First-principles data

| crystal | symmetry | case | theory | remark | result | experimental value |
|---|---|---|---|---|---|---|
| GaO3Y | R-3, no. 148 | R-3-ordered, unlike-pair fraction 43% | DFT-PBEsol | doubtful | hole effective mass (harmonic mean over directions) 3.519 m0 | - |
| Al2O3 | R3m, no. 160 | - | DFT-PBEsol | - | hole effective mass (harmonic mean over directions) 0.772 m0 | - |
| ordered CdTe0.25Se0.25S0.5 | Cm, no. 8 | - | DFT-PBEsol | - | hole effective mass (harmonic mean over directions) 0.181 m0 | - |
| orthorhombic SiSe2 | Ibam | -1.5% biaxial strain in the (100) plane | r²SCAN+D3(BJ) | - | hole effective mass (harmonic mean over directions) 1.290 m0; energy difference ΔE with respect to the unstrained lattice 2.489 meV/atom; average in-plane stress (σ_xx + σ_yy)/2 (tensile > 0) -0.934 GPa | - |
| ordered Hf0.5Zr0.5SiO4 | I-4m2, no. 119 | (110) plane strained biaxially by -4.5% | DFT-r2SCAN | - | hole effective mass (harmonic mean over directions) 2.721 m0 | - |
| ZrSn3C4 | P-43m | - | RPBE | - | hole effective mass (harmonic mean over directions) 0.725 m0 | - |
| AlAs2In2P | Cm, no. 8 | P = 8 GPa | MS2 | - | hole effective mass (harmonic mean over directions) 0.209 m0 | - |
| 1T-Se2Sn | - | - | r²SCAN+D3(BJ) | - | hole effective mass (harmonic mean over directions) 0.928 m0 | - |
| ordered CsPbCl1.5Br1.5 | P-4m2, no. 115 | - | DFT-PBE | - | hole effective mass (harmonic mean over directions) 0.193 m0 | - |
| Mo4SSe7 | P3m1 | +1% biaxial strain in the (0001) plane | GFN1-xTB (tight binding) | - | hole effective mass (harmonic mean over directions) 2.173 m0 | - |
| MoO3 | - | sheet, -1.5% biaxial strain in its plane | GLLB-SC | - | hole effective mass (harmonic mean over directions) 1.269 m0 | - |
| ordered Ge0.5Si0.5O2 | Cc, no. 9 | (001) plane strained biaxially by -1.6% | DFT-PBE | doubtful | hole effective mass (harmonic mean over directions) 4.342 m0 | - |
| InGaAlP3 | C222 | - | DFT (LDA) | - | hole effective mass (harmonic mean over directions) 0.232 m0 | - |
| ordered KBr0.75Cl0.25 | Im-3m, no. 229 | - | DFT-PBEsol | - | hole effective mass (harmonic mean over directions) 1.023 m0; Voigt–Reuss–Hill shear modulus 10.02 GPa; E_Hill 25.59 GPa; elastic tensor component C11 45.83 GPa; elastic tensor component C12 5.83 GPa | - |
| Ga3AsP2O12 | C2 | -1.6% biaxial strain in the (001) plane | DFT-PBEsol | doubtful | hole effective mass (harmonic mean over directions) 3.341 m0 | - |
| Ba2In2O5 | Ima2, no. 46 | under uniaxial strain of -0.75% in the [100] direction | DFT-PBEsol | doubtful | hole effective mass (harmonic mean over directions) 0.712 m0 | - |
| AlN2P | - | 2D sheet, under an in-plane biaxial strain of -0.8% | DFT-r2SCAN | doubtful | hole effective mass (harmonic mean over directions) 1.693 m0 | - |
| ordered Sn0.5Ge0.5N | Ima2, no. 46 | +3% biaxial strain in (010), no Poisson relaxation | DFT-PBE | - | hole effective mass (harmonic mean over directions) 0.728 m0; energy difference ΔE with respect to the unstrained lattice 18.78 meV/atom; average in-plane stress (σ_xx + σ_yy)/2 (tensile > 0) 6.752 GPa | - |
| Mg5O6Zn | P31m, no. 157 | (10-10) plane strained biaxially by +1% | DFT-r2SCAN | - | hole effective mass (harmonic mean over directions) 1.402 m0; energy difference ΔE with respect to the unstrained lattice 1.208 meV/atom; average in-plane stress (σ_xx + σ_yy)/2 (tensile > 0) 1.812 GPa | - |
| Ta2O5 | Pbam | +2.4% biaxial strain in the (010) plane, other dimensions held | DFT (LDA) | doubtful | hole effective mass (harmonic mean over directions) 5.438 m0 | - |
| Ba3In2O3S3 | Imm2, no. 44 | - | DFT-r2SCAN | - | hole effective mass (harmonic mean over directions) 1.091 m0 | - |
| trirutile MgO6Ta2 | - | under uniaxial strain of +1.6% in the [001] direction | GLLB-SC | doubtful | hole effective mass (harmonic mean over directions) 1.795 m0 | - |
| Al12As9P2Sb | Pm, no. 6 | (010) plane strained biaxially by +1.2% | DFT-PBEsol | - | hole effective mass (harmonic mean over directions) 0.239 m0 | - |
| MgO3Zn2 | P6_3mc, no. 186 | P = 6 GPa | DFT-r2SCAN | - | hole effective mass (harmonic mean over directions) 1.076 m0 | - |
| ordered Hf0.6Zr0.4S2 | - | 2D sheet, uniaxial Δa/a_0 = +1.5%, with a the shortest lattice vector | DFT-r2SCAN | - | hole effective mass (harmonic mean over directions) 0.278 m0; energy difference ΔE with respect to the unstrained lattice 2.088 meV/atom; uniaxial stress (tension positive) 1.202 N/m | - |
| BiGe2SbTe5 | P3m1 | - | rev-vdW-DF2 | - | hole effective mass (harmonic mean over directions) 0.057 m0 | - |
| O8ScTa2Y | P2, no. 3 | (001) plane strained biaxially by -1.6% | AM05 | - | hole effective mass (harmonic mean over directions) 2.173 m0; energy difference ΔE with respect to the unstrained lattice 4.684 meV/atom; average in-plane stress (σ_xx + σ_yy)/2 (tensile > 0) -3.960 GPa | - |
| InGaAlN3 | Cmc21 | +0.5% biaxial strain in the (010) plane | DFT-PBEsol | doubtful | hole effective mass (harmonic mean over directions) 0.505 m0 | - |
| SrSb2O6 | P-31m | on the lattice of SrBi2O6 | DFT-PBE | - | hole effective mass (harmonic mean over directions) 3.913 m0 | - |
| CSi | P3m1, no. 156 | under uniaxial strain of +3% in the [0001] direction | DFT-PBE | - | hole effective mass (harmonic mean over directions) 0.614 m0 | unstrained CSi (phase not stated): hole mass = 1 m_e (mean value) |
| ordered Na0.5Li0.5S | P6_3/mmc, no. 194 | - | DFT-PBEsol | doubtful | hole effective mass (harmonic mean over directions) 0.837 m0 | - |
| InAlS3 | Cm | -3% uniaxial strain along [010] | revPBE+D3(BJ) | - | hole effective mass (harmonic mean over directions) 0.580 m0; energy difference ΔE with respect to the unstrained lattice 6.554 meV/atom; stress along the uniaxial loading direction (positive for tension) -3.631 GPa | - |